DFT results

| Compound | Space group | Theory | Result |
|---|---|---|---|
| Si3 Sn5 | P-4m2 | r²SCAN | elastic constant C33 88.12 GPa; elastic constant C44 39.57 GPa; Poisson's ratio (Hill average) 0.262; Vickers hardness (empirical estimate) 4.851 GPa; longitudinal speed of sound in a polycrystal 4.520 km/s; transverse speed of sound in a polycrystal 2.568 km/s |
| Cu2 Ga4 V1 Zr1 | P4mm | r²SCAN | elastic constant C33 173.7 GPa; elastic constant C44 76.57 GPa; Poisson's ratio (Hill average) 0.258; longitudinal speed of sound in a polycrystal 5.353 km/s; transverse speed of sound in a polycrystal 3.056 km/s; elastic Debye temperature 408.5 K |